Computed values

PBEsol+DMFT predicts that Ca2CuO3 (dicalcium cuprate) [Immm] has a largest screened d-shell local moment in the paramagnetic phase of 0.754 μB and a largest equal-time local magnetic moment of any d shell of 0.907 μB.

PBEsol+DMFT gives TiAu2Cu [P4/mmm] a largest screened d-shell local moment in the paramagnetic phase of 0.476 μB, a largest equal-time local magnetic moment of any d shell of 1.680 μB and a QP mass enhancement of 1.419.

PBEsol+DMFT gives NiAlP [F-43m] a largest screened d-shell local moment in the paramagnetic phase of 0.000 μB, a largest equal-time local magnetic moment of any d shell of 0.938 μB and a QP mass enhancement of 1.075.

PBEsol+DMFT predicts that HfFe5 [F-43m] (external pressure of 7.5 GPa) has a largest screened d-shell local moment in the paramagnetic phase of 2.411 μB and a largest equal-time local magnetic moment of any d shell of 2.699 μB.

PBEsol+DMFT gives MoRh2Cu [I4/mmm] a largest screened d-shell local moment in the paramagnetic phase of 0.122 μB, a largest equal-time local magnetic moment of any d shell of 1.781 μB and a QP mass enhancement of 1.146.

PBEsol+DMFT predicts that Fe3As2 [P-3m1] (at the lattice parameters of Ru3As2) has a largest screened d-shell local moment in the paramagnetic phase of 1.958 μB, a largest equal-time local magnetic moment of any d shell of 2.408 μB and a QP mass enhancement of 3.790.

PBEsol+DMFT gives Al4TiSnO10 [Amm2] a largest screened d-shell local moment in the paramagnetic phase of 0.000 μB and a largest equal-time local magnetic moment of any d shell of 1.171 μB.

PBEsol+DMFT gives arsenopyrite-type RuSbTe [P2_1/c] a largest screened d-shell local moment in the paramagnetic phase of 0.025 μB and a largest equal-time local magnetic moment of any d shell of 1.386 μB.

PBEsol+DMFT predicts that Rb2PdF2Br2 [Pmm2] has a largest screened d-shell local moment in the paramagnetic phase of 0.010 μB and a largest equal-time local magnetic moment of any d shell of 0.821 μB.

PBEsol+DMFT predicts that Ti2WPt [Fm-3m] has a largest screened d-shell local moment in the paramagnetic phase of 0.059 μB, a largest equal-time local magnetic moment of any d shell of 1.576 μB and a QP mass enhancement of 1.073.

PBEsol+DMFT gives YTi2InC [P4/mmm] a largest screened d-shell local moment in the paramagnetic phase of 0.298 μB, a largest equal-time local magnetic moment of any d shell of 1.611 μB and a QP mass enhancement of 1.322.

PBEsol+DMFT gives ScCo3Al4 [Im-3m] a largest screened d-shell local moment in the paramagnetic phase of 0.310 μB, a largest equal-time local magnetic moment of any d shell of 1.420 μB and a QP mass enhancement of 1.421.